Computed values

Si in Fd-3m, Co replacing Si at the 90° Lomer dislocation, Burgers vector 1/2⟨110⟩, line along ⟨110⟩, glide plane (001), core structure: 5/7 ring, one defect per 15.4 Å of line by DFT-r2SCAN (remark: this method missed its lab check; may be much too strong, as the cell's other dislocations add to the shear; the crystal between the cell's cores is strongly sheared) -> binding energy to the dislocation (positive if they attract, charge -1) 0.98 eV
SiC in P63mc, As on Si's site at the C core of the basal 90° Shockley partial, 4H polytype, Burgers vector 1/3⟨1-100⟩, line along ⟨11-20⟩, glide plane (0001), core structure: glide set, with the single-period reconstruction, one defect per 12.3 Å of line by DFT-r2SCAN (remark: this method missed its lab check in Si; the clean core has a lower form, which was corrected for) -> binding energy to the dislocation (positive if they attract, charge +1) 0.26 eV
indium phosphide InP in F-43m, Ga_P at the P core of the 30° Shockley partial dislocation, Burgers vector 1/6⟨112⟩, line along ⟨110⟩, glide plane (111), core structure: glide set, with its core atoms paired along the line, one defect per 16.7 Å of line by DFT-r2SCAN (remark: this method missed its lab check in Si) -> binding energy to the dislocation (positive if they attract, charge 0) 1.30 eV, binding energy to the dislocation (positive if they attract, charge -1) 1.25 eV, binding energy to the dislocation (positive if they attract, charge -2) 1.20 eV